Calculated properties

1. (2×2)-O/Ru(0001) (0.25 ML, hcp hollow), surface Ru atom (bonded to O and 9 Ru, and to C and Cr of the adsorbate; 1.0 Å below the adsorbate-free surface's top heavy atom; one of 2 alike) beside reacted Cr(CO)6 (split into C5CrO5 (on Ru) and CO (on Ru)), coverage 0.99 per nm²: RPBE ΔSCF on r²SCAN+rVV10 geometries (remark: its lab check passed, but had no case like this; other products may be lower) Ru 3d5/2 binding energy (referenced to the Fermi level, calibrated to one measured line) 280.07 eV, ΔEB(Ru 3d5/2) relative to the substrate line 0.07 eV